First-principles data

compound; space group; system; functional; remark; result
InSb3SeTe5; Cm; on the lattice of BiSb3SeTe5; PBE+D3(BJ); doubtful; near-Fermi-level density of states (DOS, window half-width ≈ 0.2 eV) 0.249 states/eV per atom
epsilon-trinickel nitride; -; -2% biaxial strain in the (0001) plane; PET-OMat-S (machine-learned potential); -; V/N 10 Å3/atom
FePtB2; Amm2; -; PBEsol; -; "ρ_calc 12.25 g cm⁻³; average distance from each atom to its closest neighbor 2.016 Å; unit-cell parameter a 3.164 Å; unit cell dimension b 3.112 Å; lattice parameter c 7.506 Å; ⟨d⟩ from the Pt site to its 7 NNs 2.265 Å"
antifluorite sodium monosulfide; -; +1.6% biaxial strain in the (001) plane, other dimensions held; RPBE; without LO-TO splitting; highest optical phonon frequency at Γ 190 1/cm
ordered InP0.5Sb0.5; P-4m2; -; r2SCAN; -; ΔH_f -0.3 eV per atom
ordered W0.5Mo0.5S0.5Te1.5; P3m1; -; rVV10; without LO-TO splitting; highest optical phonon frequency at Γ 360 1/cm
ZrSSe; -; sheet; HSE06; -; computed minimum direct band gap 1.483 eV
ordered Sn0.5Si1.5GeC; Cmm2; -; GFN1-xTB (tight binding); -; bulk modulus K 121 GPa